{"formula": "a vacancy of Mo beside an adatom of H in free-standing monolayer 2H-MoS2", "xc": "rev-vdW-DF2", "q at EF = E_VBM + Eg/2 [e]": 0.00}
{"formula": "clean Rh(111)", "case": "Si atom (bonded to N and 3 C) of intact adsorbed SiMe3(NMe2), coverage 1.01 per nm²", "xc": "r2SCAN on r2SCAN+rVV10 geometries", "Q_Bader of Si (ground state) [e]": 2.84}
{"formula": "amorphous InGaZnO4 quenched at 270 K/ps", "case": "O atom (bonded to 2 Ga and 1 Zn; 2.21 Å from the defect) at interstitial H (charge +1; as a hydroxyl; nearest metals Zn at 2.5 Å, Zn at 2.5 Å, In at 2.7 Å, Ga at 3.0 Å and Ga at 3.0 Å)", "xc": "HSE06 on r2SCAN geometries", "remark": "such values missed their lab check; a learned potential made the glass", "¹⁷O quadrupolar coupling constant C_Q [MHz]": -4.05}
{"formula": "an isolated pair of neutral Te and La atoms", "case": "lowest electronic state found, spin-unrestricted", "xc": "scalar-relativistic r2SCAN", "mean-square total spin ⟨S²⟩ at a distance of 2.4 Å": 0.75}